First-principles data

According to r2SCAN meta-GGA, ordered Ge0.5Si0.5O2 (I-4) (+1.5% biaxial strain in the (110) plane) has a calculated direct band gap of 5.057 eV. At the DFT (PBE) level, a 2D slab of SnHfS4 shows a mean distance to the closest neighbouring atom of 2.565 Å, a separation of the outermost nuclei along the surface normal of 2.926 Å, a lattice parameter a of 3.665 Å, a unit-cell edge length b of 6.446 Å and a Hf-site bond length averaged over the 6 nearest neighbours of 2.573 Å. At the DFT (PBEsol) level, GeTaCSn (Pmm2) shows an atomic volume of 19.2 Å^3/atom. According to r²SCAN+D3(BJ)-ATM, NbMoS4 (P-6m2) has an atomic volume of 18.9 Å^3/atom.